Relaxed structures from a DFT study of these cases:
- a 2-atom Bi cluster on 4H-SiC(0001), with one H on each top Si atom
- a single Bi adatom on 4H-SiC(0001), with one H on each top Si atom
- a 3-atom Bi cluster on 4H-SiC(0001), with one H on each top Si atom
- a 4-atom Bi cluster on 4H-SiC(0001), with one H on each top Si atom

They can include metastable forms and reference structures, such as a clean host or a free molecule. Learned potentials proposed many of the starting structures, and made any amorphous part.

A slab (BiC48H24Si48, net moment 3 μB), relaxed in r2SCAN+rVV10 with the first 36 atoms held:
121
Lattice="10.6518 0 0 -5.3259 9.2248 0 0 0 29.3" pbc="T T F"
H 0 0 2
H 5.326 0 2
H 2.663 1.537 2
H 7.989 1.537 2
H 0 3.075 2
H 5.326 3.075 2
H -2.663 4.612 2
H 2.663 4.612 2
H 0 6.15 2
H 5.326 6.15 2
H -2.663 7.687 2
H 2.663 7.687 2
C 0 0 3.098
C 5.326 0 3.098
C 2.663 1.537 3.098
C 7.989 1.537 3.098
C 0 3.075 3.098
C 5.326 3.075 3.098
C -2.663 4.612 3.098
C 2.663 4.612 3.098
C 0 6.15 3.098
C 5.326 6.15 3.098
C -2.663 7.687 3.098
C 2.663 7.687 3.098
Si 3.551 0 3.729
Si 8.876 0 3.729
Si 0.888 1.537 3.729
Si 6.214 1.537 3.729
Si -1.775 3.075 3.729
Si 3.551 3.075 3.729
Si 0.888 4.612 3.729
Si 6.214 4.612 3.729
Si -1.775 6.15 3.729
Si 3.551 6.15 3.729
Si -4.438 7.687 3.729
Si 0.888 7.687 3.729
C 3.551 -0.001 5.617
C 8.877 -0.001 5.617
C 0.888 1.537 5.617
C 6.214 1.537 5.617
C -1.775 3.074 5.617
C 3.551 3.074 5.617
C 0.888 4.612 5.617
C 6.214 4.612 5.617
C -1.775 6.149 5.617
C 3.551 6.149 5.617
C -4.438 7.687 5.617
C 0.888 7.687 5.617
Si 2.663 1.536 6.244
Si 7.989 1.536 6.244
Si 0 3.074 6.244
Si 5.325 3.074 6.244
Si 2.662 4.611 6.245
Si 7.988 4.611 6.244
Si 0 6.149 6.244
Si 5.325 6.149 6.244
Si -2.663 7.686 6.244
Si 2.663 7.686 6.245
Si -5.326 9.223 6.244
Si 0 9.223 6.244
C 2.662 1.535 8.128
C 7.989 1.536 8.128
C -0.001 3.073 8.128
C 5.325 3.073 8.128
C 2.662 4.61 8.128
C 7.988 4.611 8.128
C -0.001 6.148 8.128
C 5.325 6.148 8.128
C -2.663 7.685 8.128
C 2.662 7.685 8.128
C -0.001 9.223 8.127
C 5.326 9.222 8.128
Si 4.438 1.535 8.761
Si 9.764 1.534 8.761
Si 1.774 3.072 8.762
Si 7.1 3.072 8.761
Si -0.888 4.61 8.761
Si 4.437 4.61 8.761
Si 1.774 6.147 8.762
Si 7.1 6.148 8.761
Si -0.889 7.685 8.762
Si 4.437 7.685 8.762
Si -3.551 9.222 8.762
Si 1.774 9.222 8.761
C -0.887 1.536 10.652
C 4.437 1.534 10.652
C 1.775 3.073 10.655
C 7.101 3.073 10.654
C -0.887 4.611 10.653
C 4.437 4.612 10.652
C 1.774 6.148 10.654
C 7.1 6.149 10.653
C -0.888 7.685 10.654
C 4.438 7.685 10.654
C -3.551 9.223 10.654
C 1.774 9.222 10.653
Si 2.663 1.536 11.27
Si 7.99 1.535 11.265
Si 0 3.074 11.27
Si 5.324 3.074 11.265
Si -2.663 4.612 11.266
Si 2.663 4.611 11.27
Si 0 6.149 11.27
Si 5.326 6.148 11.27
Si -2.663 7.686 11.27
Si 2.663 7.686 11.27
Si -5.326 9.223 11.27
Si 0 9.224 11.27
H 5.327 0.002 12.76
H 10.65 0 12.76
H 2.664 1.536 12.76
H 7.989 1.534 12.757
H -0.004 3.073 12.76
H 5.323 3.073 12.757
H -2.663 4.613 12.757
H 2.664 4.611 12.76
H -0.001 6.147 12.76
H 5.328 6.145 12.76
H -2.664 7.684 12.76
H 2.662 7.687 12.76
Bi 7.102 3.078 15.454

A slab (BiC48H24Si48, net moment 3 μB), relaxed in r2SCAN+rVV10 with the first 36 atoms held:
121
Lattice="10.6518 0 0 -5.3259 9.2248 0 0 0 29.3" pbc="T T F"
H 0 0 2
H 5.326 0 2
H 2.663 1.537 2
H 7.989 1.537 2
H 0 3.075 2
H 5.326 3.075 2
H -2.663 4.612 2
H 2.663 4.612 2
H 0 6.15 2
H 5.326 6.15 2
H -2.663 7.687 2
H 2.663 7.687 2
C 0 0 3.098
C 5.326 0 3.098
C 2.663 1.537 3.098
C 7.989 1.537 3.098
C 0 3.075 3.098
C 5.326 3.075 3.098
C -2.663 4.612 3.098
C 2.663 4.612 3.098
C 0 6.15 3.098
C 5.326 6.15 3.098
C -2.663 7.687 3.098
C 2.663 7.687 3.098
Si 3.551 0 3.729
Si 8.876 0 3.729
Si 0.888 1.537 3.729
Si 6.214 1.537 3.729
Si -1.775 3.075 3.729
Si 3.551 3.075 3.729
Si 0.888 4.612 3.729
Si 6.214 4.612 3.729
Si -1.775 6.15 3.729
Si 3.551 6.15 3.729
Si -4.438 7.687 3.729
Si 0.888 7.687 3.729
C 3.551 0 5.617
C 8.877 0 5.617
C 0.888 1.537 5.617
C 6.214 1.537 5.617
C -1.775 3.075 5.617
C 3.551 3.075 5.617
C 0.888 4.612 5.617
C 6.214 4.612 5.617
C 3.551 6.15 5.617
C -1.775 6.15 5.617
C -4.438 7.687 5.617
C 0.888 7.687 5.617
Si 0 -0.001 6.246
Si 5.326 -0.001 6.246
Si 2.663 1.537 6.246
Si 7.989 1.537 6.246
Si 0 3.075 6.245
Si 5.326 3.075 6.246
Si -2.663 4.612 6.246
Si 2.663 4.612 6.246
Si 0 6.15 6.246
Si 5.326 6.15 6.245
Si -2.663 7.687 6.246
Si 2.663 7.687 6.246
C 0 0 8.129
C 5.326 0 8.129
C 2.663 1.538 8.129
C 7.989 1.537 8.129
C 0 3.075 8.128
C 5.326 3.074 8.129
C -2.663 4.612 8.129
C 2.663 4.612 8.129
C 0.001 6.15 8.129
C 5.326 6.15 8.128
C -2.663 7.688 8.129
C 2.664 7.687 8.129
Si 1.775 0 8.764
Si -0.887 1.538 8.764
Si 4.438 1.537 8.764
Si 1.775 3.075 8.765
Si 7.101 3.075 8.764
Si -0.887 4.612 8.764
Si 4.439 4.612 8.764
Si -3.55 6.15 8.764
Si 1.776 6.15 8.764
Si -0.887 7.687 8.764
Si 4.439 7.687 8.765
Si 1.775 9.224 8.764
C 1.775 0 10.657
C 7.101 -0.001 10.655
C -0.887 1.537 10.655
C 4.438 1.537 10.655
C 1.775 3.074 10.657
C 7.101 3.074 10.657
C -0.887 4.612 10.655
C 4.438 4.612 10.655
C -3.551 6.15 10.655
C 1.776 6.149 10.656
C -0.887 7.687 10.657
C 4.439 7.687 10.657
Si 0 0 11.274
Si 5.327 0 11.273
Si 2.663 1.537 11.273
Si 7.99 1.536 11.271
Si -0.001 3.074 11.273
Si 5.325 3.075 11.271
Si -2.662 4.613 11.271
Si 2.663 4.612 11.273
Si 0 6.149 11.273
Si 5.327 6.149 11.273
Si -2.663 7.687 11.273
Si 2.663 7.687 11.273
H -0.001 0.001 12.764
H 5.328 0.003 12.764
H 2.665 1.537 12.763
H 7.99 1.535 12.763
H -0.004 3.074 12.764
H 5.324 3.075 12.763
H -2.662 4.614 12.763
H 2.665 4.612 12.763
H -0.001 6.148 12.763
H 5.328 6.146 12.763
H -2.664 7.685 12.763
H 2.662 7.689 12.763
Bi 7.103 3.078 15.574

A slab (BiC48H24Si48, net moment 3 μB), relaxed in r2SCAN+rVV10 with the first 36 atoms held:
121
Lattice="10.6518 0 0 -5.3259 9.2248 0 0 0 29.3" pbc="T T F"
H 0 0 2
H 5.326 0 2
H 2.663 1.537 2
H 7.989 1.537 2
H 0 3.075 2
H 5.326 3.075 2
H -2.663 4.612 2
H 2.663 4.612 2
H 0 6.15 2
H 5.326 6.15 2
H -2.663 7.687 2
H 2.663 7.687 2
C 0 0 3.098
C 5.326 0 3.098
C 2.663 1.537 3.098
C 7.989 1.537 3.098
C 0 3.075 3.098
C 5.326 3.075 3.098
C -2.663 4.612 3.098
C 2.663 4.612 3.098
C 0 6.15 3.098
C 5.326 6.15 3.098
C -2.663 7.687 3.098
C 2.663 7.687 3.098
Si 3.551 0 3.729
Si 8.876 0 3.729
Si 0.888 1.537 3.729
Si 6.214 1.537 3.729
Si -1.775 3.075 3.729
Si 3.551 3.075 3.729
Si 0.888 4.612 3.729
Si 6.214 4.612 3.729
Si -1.775 6.15 3.729
Si 3.551 6.15 3.729
Si -4.438 7.687 3.729
Si 0.888 7.687 3.729
C 3.551 0 5.617
C 8.877 0 5.617
C 0.888 1.538 5.617
C 6.214 1.538 5.617
C -1.775 3.075 5.617
C 3.551 3.075 5.617
C 0.888 4.613 5.617
C 6.214 4.613 5.617
C -1.775 6.15 5.617
C 3.551 6.15 5.617
C -4.438 7.687 5.617
C 0.888 7.687 5.617
Si 0 0 6.246
Si 5.326 0 6.246
Si 2.663 1.538 6.246
Si 7.989 1.538 6.246
Si 0 3.075 6.246
Si 5.326 3.075 6.246
Si -2.663 4.612 6.246
Si 2.663 4.612 6.245
Si 5.326 6.15 6.246
Si 0 6.15 6.246
Si -2.663 7.687 6.245
Si 2.663 7.687 6.246
C 0 0 8.129
C 5.326 0 8.129
C 2.663 1.538 8.129
C 7.989 1.538 8.129
C 0.001 3.075 8.129
C 5.327 3.075 8.129
C -2.663 4.613 8.129
C 2.663 4.613 8.128
C 0 6.15 8.129
C 5.326 6.15 8.129
C -2.663 7.688 8.129
C 2.664 7.688 8.129
Si 1.776 0 8.763
Si 7.101 0.001 8.764
Si -0.887 1.538 8.764
Si 4.439 1.538 8.765
Si 1.776 3.075 8.765
Si 7.102 3.075 8.765
Si -0.887 4.613 8.765
Si 4.439 4.613 8.764
Si 1.775 6.15 8.763
Si -3.55 6.15 8.764
Si -0.888 7.688 8.764
Si 4.439 7.688 8.765
C 1.776 0 10.655
C 7.101 0.001 10.655
C -0.888 1.538 10.655
C 4.439 1.537 10.657
C 1.776 3.075 10.657
C 7.102 3.075 10.657
C -0.887 4.612 10.657
C 4.439 4.612 10.655
C -3.55 6.15 10.655
C 1.775 6.15 10.654
C -0.887 7.687 10.657
C 4.438 7.688 10.658
Si 0.001 0.001 11.271
Si 5.327 0 11.274
Si 2.663 1.537 11.273
Si 7.989 1.537 11.274
Si 0 3.075 11.274
Si 5.326 3.075 11.274
Si -2.663 4.613 11.274
Si 2.663 4.613 11.273
Si 0.001 6.15 11.273
Si 5.327 6.149 11.272
Si -2.663 7.688 11.272
Si 2.661 7.687 11.27
H 0.001 0.001 12.764
H 5.329 0 12.764
H 2.663 1.536 12.764
H 7.991 1.535 12.764
H -0.001 3.073 12.764
H 5.325 3.077 12.764
H -2.664 4.614 12.764
H 2.666 4.619 12.764
H 0.003 6.15 12.764
H 5.328 6.146 12.763
H -2.665 7.687 12.763
H 2.66 7.687 12.763
Bi 4.343 7.696 15.555

A slab (BiC48H24Si48, net moment 1 μB), relaxed in r2SCAN+rVV10 with the first 36 atoms held:
121
Lattice="10.6518 0 0 -5.3259 9.2248 0 0 0 29.3" pbc="T T F"
H 0 0 2
H 5.326 0 2
H 2.663 1.537 2
H 7.989 1.537 2
H 0 3.075 2
H 5.326 3.075 2
H -2.663 4.612 2
H 2.663 4.612 2
H 0 6.15 2
H 5.326 6.15 2
H -2.663 7.687 2
H 2.663 7.687 2
C 0 0 3.098
C 5.326 0 3.098
C 2.663 1.537 3.098
C 7.989 1.537 3.098
C 0 3.075 3.098
C 5.326 3.075 3.098
C -2.663 4.612 3.098
C 2.663 4.612 3.098
C 0 6.15 3.098
C 5.326 6.15 3.098
C -2.663 7.687 3.098
C 2.663 7.687 3.098
Si 3.551 0 3.729
Si 8.876 0 3.729
Si 0.888 1.537 3.729
Si 6.214 1.537 3.729
Si -1.775 3.075 3.729
Si 3.551 3.075 3.729
Si 0.888 4.612 3.729
Si 6.214 4.612 3.729
Si -1.775 6.15 3.729
Si 3.551 6.15 3.729
Si -4.438 7.687 3.729
Si 0.888 7.687 3.729
C 3.551 0 5.617
C 8.876 -0.001 5.617
C 0.887 1.538 5.616
C 6.214 1.537 5.616
C -1.775 3.075 5.617
C 3.551 3.076 5.616
C 0.888 4.613 5.617
C 6.215 4.612 5.616
C -1.774 6.15 5.617
C 3.551 6.15 5.617
C -4.437 7.687 5.616
C 0.888 7.686 5.617
Si 0 0 6.243
Si 5.326 -0.001 6.245
Si 2.663 1.538 6.244
Si 7.989 1.537 6.244
Si 0 3.076 6.247
Si 5.327 3.075 6.243
Si -2.661 4.612 6.247
Si 2.662 4.613 6.247
Si 0 6.149 6.248
Si 5.327 6.15 6.244
Si -2.662 7.687 6.245
Si 2.662 7.686 6.247
C 0 -0.001 8.125
C 5.326 -0.001 8.129
C 2.663 1.538 8.127
C 7.988 1.537 8.127
C 0 3.076 8.131
C 5.327 3.075 8.125
C -2.661 4.613 8.131
C 2.662 4.613 8.131
C 0 6.149 8.134
C 5.327 6.15 8.127
C -2.662 7.687 8.129
C 2.662 7.686 8.131
Si 1.775 0.001 8.759
Si 7.101 -0.001 8.763
Si 4.438 1.538 8.759
Si 9.764 1.536 8.759
Si 1.775 3.075 8.765
Si 7.102 3.074 8.761
Si -0.885 4.614 8.774
Si 4.44 4.612 8.759
Si -3.55 6.149 8.763
Si 1.773 6.149 8.774
Si -0.887 7.686 8.768
Si 4.439 7.687 8.761
C 1.773 0.003 10.649
C 4.437 1.541 10.649
C 9.762 1.533 10.647
C 4.443 4.612 10.647
C 1.775 3.075 10.659
C 7.101 3.072 10.651
C -0.887 4.611 10.671
C -3.549 6.149 10.657
C 1.776 6.148 10.672
C -0.889 7.69 10.66
C 4.441 7.686 10.651
C 1.775 9.223 10.657
Si -0.001 0 11.266
Si 5.323 0.007 11.264
Si 2.663 1.538 11.269
Si 7.99 1.537 11.268
Si -0.002 3.066 11.274
Si 5.326 3.076 11.266
Si 2.673 4.609 11.274
Si 7.986 4.608 11.273
Si 5.326 6.149 11.268
Si -0.003 6.154 11.33
Si -2.667 7.693 11.263
Si 2.668 7.687 11.273
H 0 0.002 12.757
H 5.318 0.028 12.755
H 2.667 1.53 12.76
H 7.993 1.54 12.759
H -0.013 3.026 12.76
H 5.325 3.076 12.757
H 2.714 4.599 12.76
H 7.968 4.598 12.764
H 5.322 6.147 12.759
H -2.684 7.708 12.755
H 2.686 7.698 12.765
Bi -0.122 6.356 14.03
H 0.788 4.82 14.224

A slab (BiC48H24Si48, net moment 3 μB), relaxed in PBEsol with the first 36 atoms held:
121
Lattice="10.6518 0 0 -5.3259 9.2248 0 0 0 29.3" pbc="T T F"
H 0 0 2
H 5.326 0 2
H 2.663 1.537 2
H 7.989 1.537 2
H 0 3.075 2
H 5.326 3.075 2
H -2.663 4.612 2
H 2.663 4.612 2
H 0 6.15 2
H 5.326 6.15 2
H -2.663 7.687 2
H 2.663 7.687 2
C 0 0 3.098
C 5.326 0 3.098
C 2.663 1.537 3.098
C 7.989 1.537 3.098
C 0 3.075 3.098
C 5.326 3.075 3.098
C -2.663 4.612 3.098
C 2.663 4.612 3.098
C 0 6.15 3.098
C 5.326 6.15 3.098
C -2.663 7.687 3.098
C 2.663 7.687 3.098
Si 3.551 0 3.729
Si 8.876 0 3.729
Si 0.888 1.537 3.729
Si 6.214 1.537 3.729
Si -1.775 3.075 3.729
Si 3.551 3.075 3.729
Si 0.888 4.612 3.729
Si 6.214 4.612 3.729
Si -1.775 6.15 3.729
Si 3.551 6.15 3.729
Si -4.438 7.687 3.729
Si 0.888 7.687 3.729
C 3.551 0 5.617
C 8.877 0 5.617
C 0.888 1.537 5.617
C 6.214 1.537 5.617
C -1.775 3.075 5.617
C 3.551 3.075 5.617
C 0.888 4.612 5.617
C 6.214 4.612 5.617
C 3.551 6.15 5.617
C -1.775 6.15 5.617
C -4.438 7.687 5.617
C 0.888 7.687 5.617
Si 0 -0.001 6.248
Si 5.326 -0.001 6.248
Si 2.663 1.537 6.248
Si 7.989 1.537 6.248
Si 0 3.075 6.247
Si 5.326 3.075 6.248
Si -2.663 4.612 6.248
Si 2.663 4.612 6.248
Si 0 6.15 6.248
Si 5.326 6.15 6.247
Si -2.663 7.687 6.248
Si 2.663 7.687 6.248
C 0 0 8.132
C 5.326 0 8.132
C 2.663 1.538 8.132
C 7.989 1.537 8.132
C 0 3.075 8.132
C 5.326 3.074 8.133
C -2.663 4.612 8.132
C 2.663 4.612 8.132
C 0.001 6.15 8.132
C 5.326 6.15 8.132
C -2.663 7.688 8.132
C 2.664 7.687 8.132
Si 1.775 0 8.769
Si -0.887 1.538 8.768
Si 4.438 1.537 8.768
Si 1.775 3.075 8.769
Si 7.101 3.075 8.768
Si -0.887 4.612 8.768
Si 4.439 4.612 8.768
Si -3.55 6.15 8.768
Si 1.776 6.15 8.769
Si -0.887 7.687 8.769
Si 4.439 7.687 8.769
Si 1.775 9.224 8.768
C 1.775 0 10.662
C 7.101 -0.001 10.66
C -0.887 1.537 10.66
C 4.438 1.537 10.66
C 1.775 3.074 10.662
C 7.101 3.074 10.662
C -0.887 4.612 10.66
C 4.438 4.612 10.66
C -3.551 6.15 10.66
C 1.776 6.149 10.662
C -0.887 7.687 10.662
C 4.439 7.687 10.662
Si 0 0 11.28
Si 5.327 0 11.279
Si 2.663 1.537 11.279
Si 7.99 1.536 11.277
Si -0.001 3.074 11.279
Si 5.325 3.075 11.277
Si -2.662 4.613 11.277
Si 2.663 4.612 11.279
Si 0 6.149 11.279
Si 5.327 6.149 11.279
Si -2.663 7.687 11.279
Si 2.663 7.687 11.279
H -0.001 0.001 12.783
H 5.328 0.003 12.782
H 2.665 1.537 12.782
H 7.99 1.535 12.782
H -0.004 3.074 12.783
H 5.324 3.075 12.782
H -2.662 4.614 12.782
H 2.665 4.612 12.782
H -0.001 6.148 12.782
H 5.328 6.146 12.782
H -2.664 7.685 12.782
H 2.662 7.689 12.782
Bi 7.103 3.078 15.593

A slab (BiC48H24Si48, net moment 3 μB), relaxed in rev-vdW-DF2 with the first 36 atoms held:
121
Lattice="10.6518 0 0 -5.3259 9.2248 0 0 0 29.3" pbc="T T F"
H 0 0 2
H 5.326 0 2
H 2.663 1.537 2
H 7.989 1.537 2
H 0 3.075 2
H 5.326 3.075 2
H -2.663 4.612 2
H 2.663 4.612 2
H 0 6.15 2
H 5.326 6.15 2
H -2.663 7.687 2
H 2.663 7.687 2
C 0 0 3.098
C 5.326 0 3.098
C 2.663 1.537 3.098
C 7.989 1.537 3.098
C 0 3.075 3.098
C 5.326 3.075 3.098
C -2.663 4.612 3.098
C 2.663 4.612 3.098
C 0 6.15 3.098
C 5.326 6.15 3.098
C -2.663 7.687 3.098
C 2.663 7.687 3.098
Si 3.551 0 3.729
Si 8.876 0 3.729
Si 0.888 1.537 3.729
Si 6.214 1.537 3.729
Si -1.775 3.075 3.729
Si 3.551 3.075 3.729
Si 0.888 4.612 3.729
Si 6.214 4.612 3.729
Si -1.775 6.15 3.729
Si 3.551 6.15 3.729
Si -4.438 7.687 3.729
Si 0.888 7.687 3.729
C 3.551 0 5.624
C 8.877 0 5.624
C 0.888 1.537 5.624
C 6.214 1.537 5.624
C -1.775 3.075 5.624
C 3.551 3.075 5.624
C 0.888 4.612 5.624
C 6.214 4.612 5.624
C 3.551 6.15 5.624
C -1.775 6.15 5.624
C -4.438 7.687 5.624
C 0.888 7.687 5.624
Si 0 -0.001 6.26
Si 5.326 -0.001 6.26
Si 2.663 1.537 6.26
Si 7.989 1.537 6.26
Si 0 3.075 6.26
Si 5.326 3.075 6.26
Si -2.663 4.612 6.26
Si 2.663 4.612 6.26
Si 0 6.15 6.26
Si 5.326 6.15 6.26
Si -2.663 7.687 6.26
Si 2.663 7.687 6.26
C 0 0 8.15
C 5.326 0 8.15
C 2.663 1.538 8.15
C 7.989 1.537 8.15
C 0 3.075 8.149
C 5.326 3.074 8.15
C -2.663 4.612 8.15
C 2.663 4.612 8.15
C 0.001 6.15 8.15
C 5.326 6.15 8.149
C -2.663 7.688 8.15
C 2.664 7.687 8.15
Si 1.775 0 8.791
Si -0.887 1.538 8.79
Si 4.438 1.537 8.79
Si 1.775 3.075 8.791
Si 7.101 3.075 8.79
Si -0.887 4.612 8.79
Si 4.439 4.612 8.79
Si -3.55 6.15 8.79
Si 1.776 6.15 8.791
Si -0.887 7.687 8.791
Si 4.439 7.687 8.791
Si 1.775 9.224 8.79
C 1.775 0 10.69
C 7.101 -0.001 10.688
C -0.887 1.537 10.688
C 4.438 1.537 10.688
C 1.775 3.074 10.69
C 7.101 3.074 10.69
C -0.887 4.612 10.688
C 4.438 4.612 10.688
C -3.551 6.15 10.688
C 1.776 6.149 10.69
C -0.887 7.687 10.69
C 4.439 7.687 10.69
Si 0 0 11.315
Si 5.327 0 11.314
Si 2.663 1.537 11.314
Si 7.99 1.536 11.312
Si -0.001 3.074 11.314
Si 5.325 3.075 11.312
Si -2.662 4.613 11.311
Si 2.663 4.612 11.314
Si 0 6.149 11.314
Si 5.327 6.149 11.314
Si -2.663 7.687 11.314
Si 2.663 7.687 11.314
H -0.001 0.001 12.814
H 5.328 0.003 12.814
H 2.665 1.537 12.814
H 7.99 1.535 12.814
H -0.004 3.074 12.814
H 5.324 3.075 12.814
H -2.662 4.614 12.813
H 2.665 4.612 12.814
H -0.001 6.148 12.814
H 5.328 6.146 12.814
H -2.664 7.685 12.814
H 2.662 7.689 12.814
Bi 7.103 3.078 15.624

A slab (Bi2C48H24Si48), relaxed in r2SCAN+rVV10 with the first 36 atoms held:
122
Lattice="10.6518 0 0 -5.3259 9.2248 0 0 0 29.3" pbc="T T F"
H 0 0 2
H 5.326 0 2
H 2.663 1.537 2
H 7.989 1.537 2
H 0 3.075 2
H 5.326 3.075 2
H -2.663 4.612 2
H 2.663 4.612 2
H 0 6.15 2
H 5.326 6.15 2
H -2.663 7.687 2
H 2.663 7.687 2
C 0 0 3.098
C 5.326 0 3.098
C 2.663 1.537 3.098
C 7.989 1.537 3.098
C 0 3.075 3.098
C 5.326 3.075 3.098
C -2.663 4.612 3.098
C 2.663 4.612 3.098
C 0 6.15 3.098
C 5.326 6.15 3.098
C -2.663 7.687 3.098
C 2.663 7.687 3.098
Si 3.551 0 3.729
Si 8.876 0 3.729
Si 0.888 1.537 3.729
Si 6.214 1.537 3.729
Si -1.775 3.075 3.729
Si 3.551 3.075 3.729
Si 0.888 4.612 3.729
Si 6.214 4.612 3.729
Si -1.775 6.15 3.729
Si 3.551 6.15 3.729
Si -4.438 7.687 3.729
Si 0.888 7.687 3.729
C 3.551 -0.001 5.617
C 8.876 -0.001 5.617
C 0.888 1.536 5.617
C 6.214 1.537 5.617
C -1.776 3.075 5.617
C 3.551 3.074 5.617
C 0.888 4.612 5.617
C 6.214 4.612 5.617
C -1.776 6.15 5.617
C 3.55 6.149 5.617
C -4.438 7.686 5.617
C 0.888 7.687 5.617
Si 2.663 1.536 6.245
Si 7.988 1.536 6.245
Si -0.001 3.073 6.244
Si 5.326 3.074 6.245
Si 2.663 4.611 6.245
Si 7.988 4.611 6.245
Si -0.001 6.148 6.244
Si 5.325 6.149 6.245
Si -2.664 7.686 6.245
Si 2.662 7.686 6.245
Si 0 9.224 6.245
Si 5.325 9.223 6.245
C 2.663 1.535 8.129
C 7.987 1.535 8.129
C -0.001 3.072 8.128
C 5.326 3.072 8.13
C 2.662 4.61 8.129
C 7.988 4.611 8.13
C -0.001 6.147 8.129
C 5.325 6.148 8.13
C -2.664 7.686 8.13
C 2.662 7.684 8.13
C -0.001 9.223 8.13
C 5.325 9.222 8.129
Si 4.437 1.534 8.764
Si 9.763 1.534 8.762
Si 1.774 3.071 8.762
Si 7.101 3.072 8.764
Si -0.889 4.609 8.762
Si 4.438 4.609 8.762
Si 1.774 6.146 8.763
Si 7.1 6.147 8.764
Si -0.889 7.684 8.763
Si 4.437 7.685 8.764
Si -3.552 9.222 8.764
Si 1.774 9.222 8.764
C 4.438 1.535 10.657
C 9.763 1.535 10.655
C 1.775 3.072 10.655
C 7.1 3.073 10.657
C -0.889 4.611 10.655
C 4.439 4.61 10.654
C 1.775 6.147 10.656
C 7.1 6.148 10.657
C -0.889 7.686 10.655
C 4.437 7.685 10.657
C -3.551 9.222 10.657
C 1.774 9.222 10.657
Si 2.662 1.536 11.273
Si 7.989 1.536 11.272
Si 0 3.073 11.267
Si 5.325 3.074 11.274
Si -2.663 4.611 11.274
Si 2.664 4.611 11.269
Si -0.001 6.149 11.269
Si 5.325 6.148 11.273
Si -2.663 7.686 11.273
Si 2.662 7.685 11.273
Si -0.001 9.223 11.274
Si 5.325 9.223 11.272
H 10.651 0 12.764
H 2.66 1.54 12.765
H 7.99 1.536 12.764
H -0.001 3.07 12.76
H 5.323 3.075 12.765
H -2.659 4.61 12.766
H 2.668 4.609 12.761
H 5.324 6.145 12.765
H -0.004 6.152 12.761
H -2.661 7.684 12.765
H 2.66 7.682 12.765
H -0.002 9.22 12.765
Bi 0.842 4.494 15.559
Bi 0.334 3.191 17.822

A slab (Bi2C48H24Si48), relaxed in r2SCAN+rVV10 with the first 36 atoms held:
122
Lattice="10.6518 0 0 -5.3259 9.2248 0 0 0 29.3" pbc="T T F"
H 0 0 2
H 5.326 0 2
H 2.663 1.537 2
H 7.989 1.537 2
H 0 3.075 2
H 5.326 3.075 2
H -2.663 4.612 2
H 2.663 4.612 2
H 0 6.15 2
H 5.326 6.15 2
H -2.663 7.687 2
H 2.663 7.687 2
C 0 0 3.098
C 5.326 0 3.098
C 2.663 1.537 3.098
C 7.989 1.537 3.098
C 0 3.075 3.098
C 5.326 3.075 3.098
C -2.663 4.612 3.098
C 2.663 4.612 3.098
C 0 6.15 3.098
C 5.326 6.15 3.098
C -2.663 7.687 3.098
C 2.663 7.687 3.098
Si 3.551 0 3.729
Si 8.876 0 3.729
Si 0.888 1.537 3.729
Si 6.214 1.537 3.729
Si -1.775 3.075 3.729
Si 3.551 3.075 3.729
Si 0.888 4.612 3.729
Si 6.214 4.612 3.729
Si -1.775 6.15 3.729
Si 3.551 6.15 3.729
Si -4.438 7.687 3.729
Si 0.888 7.687 3.729
C 3.551 0 5.617
C 8.877 0 5.617
C 0.888 1.537 5.617
C 6.214 1.538 5.617
C -1.775 3.075 5.617
C 3.551 3.075 5.617
C 0.888 4.612 5.617
C 6.214 4.612 5.617
C -1.775 6.15 5.617
C 3.551 6.15 5.617
C -4.438 7.687 5.617
C 0.888 7.687 5.617
Si 0 -0.001 6.246
Si 5.326 0 6.245
Si 2.663 1.537 6.245
Si 7.989 1.537 6.246
Si 0 3.074 6.246
Si 5.326 3.075 6.245
Si -2.663 4.612 6.245
Si 2.663 4.612 6.246
Si 0 6.149 6.245
Si 5.326 6.149 6.246
Si -2.663 7.687 6.245
Si 2.663 7.687 6.245
C 0 -0.001 8.129
C 5.326 0 8.128
C 2.663 1.537 8.129
C 7.989 1.538 8.129
C 0 3.074 8.129
C 5.326 3.075 8.129
C -2.663 4.612 8.129
C 2.663 4.612 8.129
C 0 6.149 8.129
C 5.326 6.149 8.129
C -2.663 7.687 8.129
C 2.663 7.687 8.129
Si 1.775 -0.001 8.763
Si 7.102 0 8.763
Si -0.888 1.537 8.765
Si 4.438 1.537 8.763
Si 1.775 3.074 8.764
Si 7.101 3.075 8.764
Si -0.888 4.612 8.763
Si 4.438 4.612 8.765
Si -3.551 6.149 8.763
Si 1.775 6.149 8.763
Si -0.887 7.687 8.763
Si 4.438 7.687 8.764
C 1.776 -0.001 10.656
C 7.102 0 10.654
C -0.887 1.537 10.658
C 4.438 1.538 10.654
C 1.775 3.074 10.658
C 7.101 3.074 10.657
C -0.888 4.611 10.654
C 4.438 4.612 10.658
C 1.775 6.149 10.655
C 7.101 6.148 10.655
C -0.887 7.687 10.655
C 4.438 7.686 10.658
Si 0.001 -0.001 11.273
Si 5.327 0.001 11.271
Si 2.664 1.536 11.272
Si 7.988 1.536 11.273
Si 0 3.075 11.273
Si 5.326 3.074 11.273
Si -2.663 4.612 11.274
Si 2.663 4.612 11.273
Si -0.001 6.149 11.269
Si 5.327 6.149 11.273
Si -2.663 7.686 11.27
Si 2.661 7.687 11.272
H 5.33 0.006 12.76
H 2.667 1.532 12.764
H 7.987 1.534 12.764
H -0.001 3.078 12.764
H 5.324 3.071 12.764
H -2.661 4.615 12.764
H 2.66 4.615 12.765
H -0.001 6.145 12.761
H 5.329 6.15 12.764
H -2.666 7.684 12.762
H 2.656 7.687 12.764
H -5.322 9.224 12.765
Bi 0.373 7.116 15.829
Bi -1.859 8.574 15.834
